Simulation summary

rev-vdW-DF2 predicts that the reaction Si2H6* + Br* → SiH3SiH2* + HBr* on Si-terminated tetragonal MoSi2(112) (remark: a lower path, on which other bonds change too, may exist) has a Si-H distance in the transition state (breaking bond) of 1.81 Å, a H-Br distance in the transition state (forming bond) of 1.84 Å, a magnitude of the transition state's imaginary frequency (rigid slab) of 652 cm-1, a net Bader charge on the adsorbate in the transition state of -0.33 e and a zero-point correction to the forward barrier of -0.10 eV.